Computed values

Crystal  System  Functional  Remark  Result
clean AlN(10-10) surface  ordered monolayer of the phosphonic acid C18H39O3P (R-PO(OH)2 → RPO3H* + H*, R = octadecyl, H* on a surface anion), 2.59 molecules/nm², 2 per cell  rev-vdW-DF2  not checked against measurements; protons moved, so the layer isn't quite the equation's product  reaction energy per molecule (from the uncoated surface and the gas, negative if favourable) -7.80 eV; reaction energy per area (from the uncoated surface and the gas, negative if favourable) -20.2 eV/nm²
clean wz-ZnO(10-10) surface  ordered monolayer of the thiol C6H5F9S (R-SH → RS* + H*, R = 1H,1H,2H,2H-perfluorohexyl, H* on a surface anion), 1.99 molecules/nm², 1 per cell  optB88-vdW on rev-vdW-DF2 geometries  not checked against measurements  reaction energy per molecule (from the uncoated surface and the gas, negative if favourable) -2.84 eV
bare tetragonal SrTiO3(001), SrO-ended  ordered monolayer of the sulfonic acid C8H18O3S (R-SO3H → RSO3* + H*, R = octyl, H* on a surface anion), 4.95 molecules/nm², 3 per cell  optB88-vdW on rev-vdW-DF2 geometries  not checked against measurements  reaction energy per molecule (from the uncoated surface and the gas, negative if favourable) -3.51 eV
bare Co(0001)  ordered monolayer of the carboxylic acid C12H25NO2 (R-COOH → RCOO* + ½ H2, R = 11-aminoundecyl), 5.44 molecules per nm², 2 per cell  BEEF-vdW on rev-vdW-DF2 geometries  not checked against measurements  reaction energy per molecule (from the uncoated surface and the gas, negative if favourable) -1.37 eV; work function of the uncoated surface 5.14 eV
(0001) face of bare rhenium  ordered monolayer of the thiol C18H38S (R-SH → RS* + ½ H2, R = octadecyl), 4.36 molecules/nm², 2 per cell  r²SCAN+rVV10 on rev-vdW-DF2 geometries  not checked against measurements  reaction energy per molecule (from the uncoated surface and the gas, negative if favourable) -3.77 eV; work function of the uncoated surface 5.17 eV
clean (-111) surface of monoclinic ZrO2  ordered monolayer of the carboxylic acid C12H25NO2 (R-COOH → RCOO* + H*, R = 11-aminoundecyl, H* on a surface anion), 2.25 molecules/nm², 1 per cell  BEEF-vdW on rev-vdW-DF2 geometries  not checked against measurements  reaction energy per molecule (from the uncoated surface and the gas, negative if favourable) -2.54 eV
clean GaN(10-10) surface  ordered monolayer of the sulfonic acid C18H38O3S (R-SO3H → RSO3* + H*, R = octadecyl, H* on a surface anion), 4.06 molecules/nm², 2 per cell  rev-vdW-DF2  not checked against measurements  reaction energy per molecule (from the uncoated surface and the gas, negative if favourable) -4.89 eV; reaction energy per area (from the uncoated surface and the gas, negative if favourable) -19.8 eV/nm²
bare Pd(111)  ordered monolayer of the amine C4H11N (R-NH2 → RNH2*, R = butyl), 5.09 molecules per nm², 1 per cell  rev-vdW-DF2  not checked against measurements; r2SCAN+rVV10's magnetism here may be an artefact  reaction energy per molecule (from the uncoated surface and the gas, negative if favourable) -1.10 eV; reaction energy per area (from the uncoated surface and the gas, negative if favourable) -5.6 eV/nm²; work function of the uncoated surface 5.57 eV
bare Ni(111)  ordered monolayer of the thiol C10H5F17S (R-SH → RS* + ½ H2, R = 1H,1H,2H,2H-perfluorodecyl), 2.75 molecules per nm², 1 per cell  optB88-vdW on rev-vdW-DF2 geometries  not checked against measurements  reaction energy per molecule (from the uncoated surface and the gas, negative if favourable) -2.75 eV
(111) face of bare platinum  ordered monolayer of the thiol C7H8S (R-SH → RS* + ½ H2, R = benzyl), 4.28 molecules/nm², 2 per cell  rev-vdW-DF2  not checked against measurements  reaction energy per molecule (from the uncoated surface and the gas, negative if favourable) -1.90 eV; reaction energy per area (from the uncoated surface and the gas, negative if favourable) -8.1 eV/nm²; work function of the uncoated surface 5.99 eV
bare NiAl(110)  ordered monolayer of the alkyne C20H38 (R-C≡CH → RCC* + ½ H2, R = octadecyl), 3.46 molecules per nm², 2 per cell  r²SCAN+rVV10 on rev-vdW-DF2 geometries  not checked against measurements  reaction energy per molecule (from the uncoated surface and the gas, negative if favourable) -2.80 eV; work function of the uncoated surface 4.88 eV
bare GeO2(110) in the rutile structure  ordered monolayer of the carboxylic acid C5H10O2 (R-COOH → RCOO* + H*, R = butyl, H* on a surface anion), 4.2 molecules/nm², 3 per cell  BEEF-vdW on rev-vdW-DF2 geometries  not checked against measurements; sensitive to the slab's thickness; protons moved, so the layer isn't quite the equation's product  reaction energy per molecule (from the uncoated surface and the gas, negative if favourable) -1.44 eV
bare Ag(111)  ordered monolayer of the alkyne C14H26 (R-C≡CH → RCC* + ½ H2, R = dodecyl), 5.56 molecules per nm², 2 per cell  r²SCAN+rVV10 on rev-vdW-DF2 geometries  not checked against measurements  reaction energy per molecule (from the uncoated surface and the gas, negative if favourable) -1.17 eV; work function of the uncoated surface 4.53 eV
bare Ta(110)  ordered monolayer of the alkyne C10H18 (R-C≡CH → RCC* + ½ H2, R = octyl), 4.35 molecules per nm², 1 per cell  rev-vdW-DF2  not checked against measurements  reaction energy per molecule (from the uncoated surface and the gas, negative if favourable) -4.56 eV; reaction energy per area (from the uncoated surface and the gas, negative if favourable) -19.8 eV/nm²; work function of the uncoated surface 5.03 eV
clean alpha-Al2O3 (1-102)  ordered monolayer of C6H6O (R-OH → RO* + H*, R = phenyl, H* on a surface anion), 2.74 molecules/nm², 2 per cell  BEEF-vdW on rev-vdW-DF2 geometries  not checked against measurements  reaction energy per molecule (from the uncoated surface and the gas, negative if favourable) -1.69 eV
bare TiO2(110) in the rutile structure  ordered monolayer of the phosphonic acid C11H23O3P (R-PO(OH)2 → RPO3H* + H*, R = undec-10-enyl, H* on a surface anion), 3.49 molecules/nm², 2 per cell  rev-vdW-DF2  not checked against measurements; sensitive to the slab's thickness; protons moved, so the layer isn't quite the equation's product  reaction energy per molecule (from the uncoated surface and the gas, negative if favourable) -3.13 eV; reaction energy per area (from the uncoated surface and the gas, negative if favourable) -10.9 eV/nm²
bare Rh(111)  ordered monolayer of the thiol C11H22S (R-SH → RS* + ½ H2, R = undec-10-enyl), 4.6 molecules per nm², 2 per cell  optB88-vdW on rev-vdW-DF2 geometries  not checked against measurements  reaction energy per molecule (from the uncoated surface and the gas, negative if favourable) -3.07 eV
bare TiC(100)  ordered monolayer of the thiol C12H26S (R-SH → RS* + ½ H2, R = dodecyl), 3.57 molecules per nm², 1 per cell  optB88-vdW on rev-vdW-DF2 geometries  not checked against measurements  reaction energy per molecule (from the uncoated surface and the gas, negative if favourable) -2.22 eV
bare CoSi2(111), ending in a Si-Co-Si trilayer  ordered monolayer of the carboxylic acid C13H26O2 (R-COOH → RCOO* + ½ H2, R = dodecyl), 5.47 molecules/nm², 2 per cell  r²SCAN+rVV10 on rev-vdW-DF2 geometries  not checked against measurements; includes a rearrangement of the surface  reaction energy per molecule (from the uncoated surface and the gas, negative if favourable) -1.63 eV
(111) face of bare iridium  ordered monolayer of the alkyne C20H38 (R-C≡CH → RCC* + ½ H2, R = octadecyl), 5.24 molecules/nm², 1 per cell  r²SCAN+rVV10 on rev-vdW-DF2 geometries  not checked against measurements; a thicker slab probably binds a little more strongly  reaction energy per molecule (from the uncoated surface and the gas, negative if favourable) -3.01 eV
clean RuAl(110) surface  ordered monolayer of the phosphonic acid C6H2F5O3P (R-PO(OH)2 → RPO3H* + ½ H2, R = pentafluorophenyl), 2.66 molecules/nm², 1 per cell  BEEF-vdW on rev-vdW-DF2 geometries  not checked against measurements; r2SCAN+rVV10's magnetism here may be an artefact  reaction energy per molecule (from the uncoated surface and the gas, negative if favourable) -1.73 eV; work function of the uncoated surface 4.91 eV
clean MgO(100) surface  ordered monolayer of the thiol C18H38S (R-SH → RS* + H*, R = octadecyl, H* on a surface anion), 3.79 molecules/nm², 1 per cell  r²SCAN+rVV10 on rev-vdW-DF2 geometries  not checked against measurements; protons moved, so the layer isn't quite the equation's product  reaction energy per molecule (from the uncoated surface and the gas, negative if favourable) -2.01 eV
bare monoclinic HfO2(001)  ordered monolayer of the carboxylic acid C7HF5O2 (R-COOH → RCOO* + H*, R = pentafluorophenyl, H* on a surface anion), 1.9 molecules per nm², 1 per cell  r²SCAN+rVV10 on rev-vdW-DF2 geometries  not checked against measurements; the surface may rebuild to a lower form; the reference surface relaxed to a lower form  reaction energy per molecule (from the uncoated surface and the gas, negative if favourable) -3.40 eV
H-passivated Si(110) surface with one H per top-layer Si  ordered monolayer of the alkene C14H28 (Si-H* + R-CH=CH2 → Si-CH2CH2R*, R = dodecyl), 3.19 molecules/nm², 2 per cell  rev-vdW-DF2  not checked against measurements  reaction energy per molecule (from the uncoated surface and the gas, negative if favourable) -2.26 eV; reaction energy per area (from the uncoated surface and the gas, negative if favourable) -7.2 eV/nm²
(110) face of bare molybdenum  ordered monolayer of the carboxylic acid C12H22O2 (R-COOH → RCOO* + ½ H2, R = undec-10-enyl), 4.77 molecules/nm², 1 per cell  BEEF-vdW on rev-vdW-DF2 geometries  not checked against measurements; a carboxylate has bent over, and binds through its carbon too  reaction energy per molecule (from the uncoated surface and the gas, negative if favourable) -2.34 eV
bare WC(0001), ending in W  ordered monolayer of the phosphonic acid C18H39O3P (R-PO(OH)2 → RPO3H* + ½ H2, R = octadecyl), 3.42 molecules/nm², 1 per cell  rev-vdW-DF2  not checked against measurements  reaction energy per molecule (from the uncoated surface and the gas, negative if favourable) -4.04 eV; reaction energy per area (from the uncoated surface and the gas, negative if favourable) -13.8 eV/nm²; work function of the uncoated surface 5.14 eV
bare Ti(0001)  ordered monolayer of the phosphonic acid C18H39O3P (R-PO(OH)2 → RPO3H* + ½ H2, R = octadecyl), 3.37 molecules per nm², 1 per cell  r²SCAN+rVV10 on rev-vdW-DF2 geometries  not checked against measurements; r2SCAN+rVV10's magnetism here may be an artefact; a packing with broken molecules is lower, so the layer may not last; without spin, though the layer may be magnetic  reaction energy per molecule (from the uncoated surface and the gas, negative if favourable) -5.60 eV
bare SnO2(110) in the rutile structure  ordered monolayer of C6H6O (R-OH → RO* + H*, R = phenyl, H* on a surface anion), 3.11 molecules/nm², 2 per cell  rev-vdW-DF2  not checked against measurements; sensitive to the slab's thickness  reaction energy per molecule (from the uncoated surface and the gas, negative if favourable) -2.00 eV; reaction energy per area (from the uncoated surface and the gas, negative if favourable) -6.2 eV/nm²
bare Nb(110)  ordered monolayer of the carboxylic acid C9H18O2 (R-COOH → RCOO* + ½ H2, R = octyl), 3.72 molecules per nm², 2 per cell  BEEF-vdW on rev-vdW-DF2 geometries  not checked against measurements; a carboxylate has bent over, and binds through its carbon too  reaction energy per molecule (from the uncoated surface and the gas, negative if favourable) -3.19 eV
clean TiN(100) surface  ordered monolayer of the thiol C6HF5S (R-SH → RS* + ½ H2, R = pentafluorophenyl), 3.74 molecules/nm², 2 per cell  rev-vdW-DF2  not checked against measurements  reaction energy per molecule (from the uncoated surface and the gas, negative if favourable) -1.62 eV; reaction energy per area (from the uncoated surface and the gas, negative if favourable) -6.0 eV/nm²; work function of the uncoated surface 3.19 eV
clean RuO2(110) surface  ordered monolayer of the thiol C4H10S (R-SH → RS* + H*, R = butyl, H* on a surface anion), 5.1 molecules/nm², 2 per cell  BEEF-vdW on rev-vdW-DF2 geometries  not checked against measurements; r2SCAN+rVV10's magnetism here may be an artefact; without spin, though the layer may be magnetic  reaction energy per molecule (from the uncoated surface and the gas, negative if favourable) -1.59 eV
(111) face of bare gold  ordered monolayer of C6H6O (R-OH → RO* + ½ H2, R = phenyl), 3.92 molecules/nm², 2 per cell  rev-vdW-DF2  not checked against measurements; without the herringbone reconstruction  reaction energy per molecule (from the uncoated surface and the gas, negative if favourable) 0.42 eV; reaction energy per area (from the uncoated surface and the gas, negative if favourable) 1.6 eV/nm²; work function of the uncoated surface 5.49 eV